First-principles data

With r2SCAN + T-matrix and Boltzmann transport, we obtain for a nitrogen substitutional in C in Fd-3m, No. 227 (charge -1, no free-carrier scattering, 1e20 defects/cm³) (remark: this method missed its lab check on dopants that give free carriers) a mean defect-induced phonon scattering rate at 4 THz of 0.21 ns⁻¹, a mean defect-induced phonon scattering rate at 6 THz of 1.2 ns⁻¹, a mean defect-induced phonon scattering rate at 8 THz of 4.7 ns⁻¹, a mean defect-induced phonon scattering rate at 12 THz of 48 ns⁻¹, a mean defect-induced phonon scattering rate at 16 THz of 130 ns⁻¹ and a mean defect-induced phonon scattering rate at 24 THz of 68 ns⁻¹.
Calculations on V on Ga's site in zinc-blende GaAs in F-43m (neutral, 2 unpaired electrons, 1e20 defects/cm³) with PBEsol (partly with r2SCAN force constants) + T-matrix and Boltzmann transport (remark: the same calculation in r2SCAN missed its lab check; leaves out scattering by the defect's spin or reorientation; from a small supercell, whose images affect the defect strongly) yield a mean defect-induced phonon scattering rate at 0.5 THz of 0.035 ns⁻¹, a mean defect-induced phonon scattering rate at 1 THz of 0.79 ns⁻¹, a mean defect-induced phonon scattering rate at 1.5 THz of 7.5 ns⁻¹, a mean defect-induced phonon scattering rate at 2 THz of 31 ns⁻¹, a mean defect-induced phonon scattering rate at 3 THz of 24 ns⁻¹ and a mean defect-induced phonon scattering rate at 4 THz of 2.6 ns⁻¹.
With PBEsol (partly with r2SCAN force constants) + T-matrix and Boltzmann transport, we obtain for Si on Hf's site in monoclinic HfO2 in P21/c (neutral, Si relaxed off the site, 1e20 defects/cm³) (remark: the same calculation in r2SCAN missed its lab check; the host's anharmonic force constants fit less well than usual; rough, as an atom is too loosely held to be harmonic) a mean defect-induced phonon scattering rate at 1.5 THz of 53 ns⁻¹, a mean defect-induced phonon scattering rate at 2 THz of 46 ns⁻¹, a mean defect-induced phonon scattering rate at 3 THz of 87 ns⁻¹, a mean defect-induced phonon scattering rate at 4 THz of 100 ns⁻¹, a mean defect-induced phonon scattering rate at 6 THz of 110 ns⁻¹ and a mean defect-induced phonon scattering rate at 8 THz of 130 ns⁻¹.
With r2SCAN + T-matrix and Boltzmann transport, we obtain for oxygen-site carbon in B4 ZnO (neutral, 2 unpaired electrons, 1e20 defects/cm³) (remark: this method missed its lab check; leaves out scattering by the defect's spin or reorientation; the change in the bonds probably reaches beyond the atoms calculated) a mean defect-induced phonon scattering rate at 1.5 THz of 7.8 ns⁻¹, a mean defect-induced phonon scattering rate at 2 THz of 22 ns⁻¹, a mean defect-induced phonon scattering rate at 3 THz of 25 ns⁻¹ and a mean defect-induced phonon scattering rate at 4 THz of 18 ns⁻¹.